Simulation summary

- cobalt impurity at the CSL Σ9 (114)[1-10] symmetric tilt boundary in fcc copper, 1.08 nm² per solute atom: RPBE (remark: only its sign in r2SCAN was checked against measurements) Rice-Wang change in the work of separation per solute atom (negative if embrittling) (solute at its most stable site on either fracture surface) 0.13 eV
- Al solute atom at the [0001]-tilt Σ7 (21-30) symmetric GB in hexagonal close-packed Ru, 0.61 nm² per solute atom: RPBE (remark: only its sign in r2SCAN was checked against measurements; the host has moments that may be an artifact) Rice-Wang change in the work of separation per solute atom (negative if embrittling) (solute at its most stable site on either fracture surface) -0.62 eV
- S_Ru at the Σ5 (210)[001] STGB of CsCl-type RuAl, 1.19 nm² per solute atom: DFT (r2SCAN) (remark: not checked against measurements; the host has moments that may be an artifact) Rice-Wang change in the work of separation per solute atom (negative if embrittling) (solute at its most stable site on either fracture surface) -1.37 eV, change in the work of separation per area (solute at its most stable site on either fracture surface) -0.18 J/m², free-surface segregation energy from a substitutional site in bulk RuAl (negative if bound) (solute at its most stable site on either fracture surface) -3.46 eV
- P at a Cu site of the [001] Σ5 (310) symmetric tilt grain boundary in θ-CuAl<sub>2</sub>, 0.91 nm² per solute atom: DFT (PBEsol) (remark: not checked against measurements) Rice-Wang change in the work of separation per solute atom (negative if embrittling) (solute at its most stable site on either fracture surface) -0.90 eV
- Cl at the Σ11 (113)[1-10] symmetric tilt grain boundary in bcc Mo, one solute atom per 0.99 nm²: RPBE (remark: only its sign in r2SCAN was checked against measurements) Rice-Wang change in the work of separation per solute atom (negative if embrittling) (solute at its most stable site on either fracture surface) -4.14 eV
- interstitial H at the Σ11 (113)[1-10] symmetric tilt grain boundary in fluorite CoSi2, one solute atom per 0.94 nm²: DFT (r2SCAN) (remark: not checked against measurements; the host has moments that may be an artifact; the fracture surfaces are metastable) Rice-Wang change in the work of separation per solute atom (negative if embrittling) (solute left where the cleavage finds it) -0.82 eV, change in the work of separation per area (solute left where the cleavage finds it) -0.14 J/m², free-surface segregation energy from an interstitial site in bulk CoSi2 (negative if bound) (solute left where the cleavage finds it) -1.33 eV
- Cl substituting for Al at the coincidence interface of RuAl(110) with Ti(0001), one solute atom per 1.26 nm², matched at 10:18 surface cells, rotated by 5.3°, Ti strained by -2.2% and -4.2%: RPBE (remark: the same calculation in r2SCAN missed its lab check; an idealized interface, with no sites tried inside the Ti; the conductor would break within itself first) Rice-Wang change in the work of separation per solute atom (negative if embrittling) (solute on the RuAl fracture surface) -2.29 eV
- Cu segregant at the Ti-terminated Ir(111)/TiN(111) coincidence interface, area per solute 1.02 nm², supercell with 16:13 surface cells, rotation angle 13.9°, in-plane strains in TiN of 0.8% and 0.8%: RPBE (remark: the same calculation in r2SCAN missed its lab check; an idealized interface, with no sites tried inside the TiN; the conductor would break within itself first) Rice-Wang change in the work of separation per solute atom (negative if embrittling) (solute on the TiN fracture surface) -0.27 eV
- interstitial O at the coincidence interface of tetragonal MoSi2(110) with two sheets of graphene, 1 solute atom/0.71 nm², supercell matching 4:13 surface cells, rotation θ = 13.9°, ε(graphene) = 2.1%, 1.8%: r2SCAN+rVV10 (remark: the same calculation in r2SCAN missed its lab check; an idealized interface, with no sites tried inside the graphene) Rice-Wang change in the work of separation per solute atom (negative if embrittling) (solute on the graphene fracture surface) 4.18 eV, change in the work of separation per area (solute on the graphene fracture surface) 0.95 J/m²
- Ti at the coincidence interface of Cu(111) with N-terminated WC-type TaN(0001), one solute atom per 0.66 nm², matched at 4:3 surface cells, rotated by 30°, TaN strained by -0.6% and -0.6%: DFT (PBEsol) (remark: the same calculation in r2SCAN missed its lab check; an idealized interface, with no sites tried inside the TaN; the two sides sheared, so it depends on the coverage; the fracture surfaces are metastable) Rice-Wang change in the work of separation per solute atom (negative if embrittling) (solute on the Cu fracture surface) 2.97 eV
- interstitial oxygen at the (211) twin boundary in C11b WSi<sub>2</sub>, 0.85 nm² per solute atom: DFT (PBEsol) (remark: not checked against measurements) Rice-Wang change in the work of separation per solute atom (negative if embrittling) (solute at its most stable site on either fracture surface) -3.27 eV
- B at the coincidence interface of Mo(001) with TiN(001), one solute atom per 0.79 nm², matched at 8:9 surface cells, rotated by 45°, TiN strained by -0.7% and -0.7%: DFT (PBEsol) (remark: the same calculation in r2SCAN missed its lab check; an idealized interface, with no sites tried inside the TiN) Rice-Wang change in the work of separation per solute atom (negative if embrittling) (solute on the Mo fracture surface) -0.39 eV
- Co substituting for Ni at the Σ3 (112)[1-10] symmetric tilt grain boundary in NiAl with the CsCl structure, 0.80 nm² per solute atom: DFT (r2SCAN) (remark: not checked against measurements) Rice-Wang change in the work of separation per solute atom (negative if embrittling) (solute at its most stable site on either fracture surface) -0.05 eV, change in the work of separation per area (solute at its most stable site on either fracture surface) -0.01 J/m², free-surface segregation energy from a substitutional site in bulk NiAl (negative if bound) (solute at its most stable site on either fracture surface) -0.09 eV
- O in the symmetric tilt Σ3(111)/[1-10] GB of fcc Rh, 0.75 nm² per solute atom: RPBE (remark: only its sign in r2SCAN was checked against measurements) Rice-Wang change in the work of separation per solute atom (negative if embrittling) (solute at its most stable site on either fracture surface) -3.23 eV
- Ta at the Σ5 (210)[001] symmetric tilt grain boundary in fcc Ir, one solute atom per 0.83 nm²: DFT (r2SCAN) (remark: only its sign was checked against measurements; the fracture surfaces are metastable) Rice-Wang change in the work of separation per solute atom (negative if embrittling) (solute at its most stable site on either fracture surface) -0.13 eV, change in the work of separation per area (solute at its most stable site on either fracture surface) -0.03 J/m²
- P occupying Al sites at the coincidence-lattice interface of RuAl(110) against Ti-terminated TiN(111), area per solute 1.64 nm², supercell with 13:21 surface cells, rotation angle 11.3°, in-plane strains in TiN of 1.7% and -1.2%: DFT (PBEsol) (remark: the same calculation in r2SCAN missed its lab check; an idealized interface, with no sites tried inside the TiN; the conductor would break within itself first) Rice-Wang change in the work of separation per solute atom (negative if embrittling) (solute on the TiN fracture surface) 2.39 eV
- S substituting for Sc at the coincidence interface of Al3Sc(111) with Ti(0001), one solute atom per 0.87 nm², matched at 1:4 surface cells, rotated by 0°, Ti strained by -1.6% and -1.6%: RPBE (remark: the same calculation in r2SCAN missed its lab check; an idealized interface, with no sites tried inside the Ti; the conductor would break within itself first) Rice-Wang change in the work of separation per solute atom (negative if embrittling) (solute on the Al3Sc fracture surface) 0.47 eV